First-principles data

hexagonal Pt6SiGe2 (space group P-6) / PBEsol / density ρ 16.57 g/cm^3 / nearest-neighbor distance averaged over all atoms 2.463 Å / unit-cell edge length a 6.671 Å / length of lattice vector c 3.494 Å / mean Ge–neighbor distance (9 nearest neighbors) 2.614 Å / mean Si–neighbor distance (9 nearest neighbors) 2.567 Å
ZrTi3S2O6 (space group C2/m) / PBEsol (remark: doubtful: the cell and its end members may not have kept one structure) / excess enthalpy over a mechanical mixture of Cmmm ZrTi3O8 and Cmmm ZrTi3S8 172.5 meV/atom
monoclinic HfTaZr2Ti4Si8 (space group Cm) / PBEsol / mean Hf–neighbor distance (7 nearest neighbors) 2.723 Å / mean Ta–neighbor distance (7 nearest neighbors) 2.701 Å
D019 Zr3Al(0001) surface, film 10.0 angstroms in thickness / PBEsol / near-Fermi-level density of states (DOS, window half-width ≈ 0.2 eV) 1.514 states/eV per atom
tetragonal MnFe2Co(110) surface (space group P4mm), film 8.0 angstroms in thickness / MEAM (force field) / surface energy γ 1.97 J m⁻²
Na3Sc3Ag6As4P2 (space group P321) / PBE / excess enthalpy over a mechanical mixture of P-62m NaScAg2As2 and P-62m NaScAg2P2 -2.430 meV/atom
trigonal ordered W0.5Mo0.5Se2 (space group P-3m1) / PBE+D3(BJ) / unit-cell edge length a 3.279 Å / length of lattice vector c 25.52 Å
SnSiO4 (space group P-421m), (100) surface, 6.7 Å film / PBE / E_vac − E_CBM 5.61 eV